First-principles data

At the PET-OMat-S (machine-learned potential) level, Pt4NiCu3 in P4/mmm (+1.5% uniaxial strain along [100]) shows an energy relative to the unstrained cell of 1.216 meV/atom and a uniaxial stress, positive in tension of 1.899 GPa.

At the MACE-MPA-0 (machine-learned potential) level, NiPdPt2Co2 in P4mm (+0.75% biaxial strain in the (001) plane) shows an energy relative to the unstrained cell of 1.038 meV/atom and a mean in-plane stress, positive in tension of 1.645 GPa.

At the DFT (PBEsol) level, Cu4AgAl5 in P4/mmm (-1.2% uniaxial strain along [110]) (remark: doubtful: the k-mesh, or the interpolation on it, may be too coarse) shows an energy relative to the unstrained cell of 1.004 meV/atom and a uniaxial stress, positive in tension of -1.526 GPa.

According to MACE-MPA-0 (machine-learned potential), IrCr5 in P4/mmm (+1.5% biaxial strain in the (001) plane) has an energy relative to the unstrained cell of 4.655 meV/atom and a mean in-plane stress, positive in tension of 4.037 GPa.

At the PET-MAD-S 1.6 (machine-learned potential) level, La3IrNi2Pb3 in P-62m (-2.25% biaxial strain in the (0001) plane) shows an energy relative to the unstrained cell of 8.818 meV/atom and a mean in-plane stress, positive in tension of -2.571 GPa.

According to SevenNet-l3i5+D3(BJ) (machine-learned potential), MgIn2S4 in P63mc (-0.5% uniaxial strain along [1-100]) has an energy relative to the unstrained cell of 0.082 meV/atom and a uniaxial stress, positive in tension of -0.232 GPa.

At the PET-OMat-S (machine-learned potential) level, BaIrSiO6 in P312 (+2.25% shear strain between [0001] and [11-20]) shows an energy relative to the unstrained cell of 0.675 meV/atom and a shear stress of 0.679 GPa.

According to DFT (r2SCAN), Cu9Ca2Sr in R-3m (-3% biaxial strain in the (0001) plane, other dimensions held) (remark: doubtful) has an energy relative to the unstrained cell of 18.29 meV/atom.

According to PET-OMat-S (machine-learned potential), PdNiIn2Bi in P3m1 (+2.25% biaxial strain in the (10-10) plane, other dimensions held) has an energy relative to the unstrained cell of 9.733 meV/atom and a mean in-plane stress, positive in tension of 3.046 GPa.

According to DFT (PBEsol), In2Al4AsPSb4 in Cm (+1.12% shear strain between [001] and [010]) (remark: doubtful: the k-mesh, or the interpolation on it, may be too coarse) has an energy relative to the unstrained cell of 0.197 meV/atom and a shear stress of 0.225 GPa.

At the hybrid DFT (HSE06) level, CoSb2-type iridium pernitride (-0.75% biaxial strain in the (100) plane) (remark: doubtful: two programs disagree under PBEsol) shows an energy relative to the unstrained cell of 3.408 meV/atom.

According to PET-MAD-S 1.6 (machine-learned potential), MoNb2HfC4 in C2/m (+1.5% uniaxial strain along [001]) has an energy relative to the unstrained cell of 2.481 meV/atom and a uniaxial stress, positive in tension of 4.679 GPa.